## BaNNbO$_{2}$ in No. 51
hybrid DFT (HSE06) results
formation energy per atom: -2.3 eV/atom